Simulation summary

Cs$_2$Np$_2$SnSe$_6$ (C2/m) | r2SCAN+rVV10 | electron mass (along b) 40 m_e | electron mass (at 3° from a) 49 m_e
NbGa (I41/amd) | r²SCAN | formation energy -0.40 eV per atom
V$_4$Zn (I4/mmm) | r²SCAN | permittivity at 633 nm (ε1) 0.39 | permittivity at 633 nm (ε2) 24
ScIrH$_3$ (Cmcm) | r²SCAN | field gradient Vzz (Sc) 1.56 ×10²¹ V/m² | field gradient's asymmetry (Sc) 0.67 | quadrupole coupling size (Sc) 8.30 MHz | highest NQR line (Sc) 1.69 MHz
Ca$_2$Ag$_3$Ga$_4$Sn (P$\bar{4}$m2) | r²SCAN | electrons per atom (filled shells, Sn 5s) 1.3 | band centre from the Fermi level (filled shells, Sn 5s) -7.91 eV | electrons per atom (filled shells, Sn 5p) 2.9 | band centre from the Fermi level (filled shells, Sn 5p) -3.67 eV
La$_2$YPt$_2$ (P4/mbm) | r²SCAN | resistivity times mean free path along worst axis 18.5 ×10⁻¹⁶ Ω m²
RbKCo2Se4 (C2) | r2SCAN+rVV10 | mean Bader basin volume (Rb) 27.0 Å³ | mean Bader basin volume (K) 22.1 Å³ | mean Bader basin volume (Co) 12.9 Å³ | mean Bader basin volume (Se) 35.1 Å³
CoSb$_3$(PO$_4$)$_6$ (P1) | r2SCAN+U | electrons per atom (filled shells, P 3p) 1.1 | band centre from the valence band top (filled shells, P 3p) -5.42 eV | electrons per atom (filled shells, O 2p) 5.1 | band centre from the valence band top (filled shells, O 2p) -3.08 eV